DFT results

When the fourth intermediate in the aqueous oxidation of the Si-H bond of SiF3-H by H2O2 with F⁻ (3 further explicit waters, etchant at 1 mol/L, its parts already together, multistep oxidation; at this point: adduct) is calculated with ωB97M-V/SMD//B3LYP-D4, the Wiberg index of the scissile Si–H bond to the leaving group is 0.76, the IAO partial charge of the central Si is 1.72 e, the IAO atomic charge on the departing H atom is -0.31 e and the Si-O Wiberg bond order (new bond) is 0.49.
We ran ωB97M-V/SMD//B3LYP-D4 on the first transition state in the aqueous oxidation of the Si-H bond of Si(OH)-H on an edge of a ten-atom cage cut from silicon and capped with H, as on a (100) face (a cluster model of silicon) by H2O2 with NH3 (3 further explicit waters, etchant at 1 mol/L, its parts already together, multistep oxidation; at this point: Si-O forms and H transfer) and found that its Wiberg index of the scissile Si–H bond to the leaving group is 0.92, its IAO partial charge of the central Si is 0.72 e, its IAO atomic charge on the departing H atom is -0.13 e and its WBI of the forming Si–O bond is 0.16.
When the intermediate in the aqueous cleavage of the Si-H bond of SiH(GeH3)2-H (a cluster model of SiGe) by F⁻ with NH4⁺ (3 further explicit waters, etchant at 1 mol/L, its parts already together, associative path; at this point: adduct) is calculated with ωB97M-V/SMD//B3LYP-D4, the Wiberg index of the scissile Si–H bond to the leaving group is 0.90, the IAO partial charge of the central Si is 0.61 e, the IAO atomic charge on the departing H atom is -0.17 e and the Si-F Wiberg bond order (new bond) is 0.32.
We ran ωB97M-V/SMD//B3LYP-D4 on aqueous SiH2(OH)-H (before any attack on the bond shown by the dash) and found that its Wiberg index of the scissile Si–H bond to the leaving group is 0.91, its IAO partial charge of the central Si is 1.05 e, its IAO atomic charge on the departing H atom is -0.19 e, its highest occupied MO energy is -11.033 eV and its ε_LUMO (orbital may be diffuse) is 0.998 eV.
When the first transition state in the aqueous oxidation of the Si-H bond of SiH(SiH3)2-H (a cluster model of silicon) by H2O2 (2 further explicit waters, etchant at 1 mol/L, multistep oxidation; at this point: Si-O forms) is calculated with ωB97M-V/SMD//B3LYP-D4, the Wiberg index of the scissile Si–H bond to the leaving group is 0.84, the IAO partial charge of the central Si is 0.31 e, the IAO atomic charge on the departing H atom is -0.23 e and the WBI of the forming Si–O bond is 0.19.